Calculated properties

With r2SCAN, we obtain for substitutional rhenium on the lead site in antiferroelectric lead(II) zirconate (Wyckoff position 4h, coordinated by 8 O at 2.73 Å on average) a Bader charge of the Re atom in charge state -2 of 0.63 e and a Bader charge of the Re atom in charge state -3 of 0.37 e.

Calculations on substitutional rhenium on the gallium site in cubic ordered Ga$_{0.25}$Al$_{0.75}$P (#215) (chemically ordered alloy) with r2SCAN yield a Bader charge of the Re atom in charge state +2 of 0.75 e, a Bader charge of the Re atom in charge state +1 of 0.67 e, a Bader charge of the Re atom in charge state 0 of 0.57 e and a Bader charge of the Re atom in charge state -1 of 0.45 e.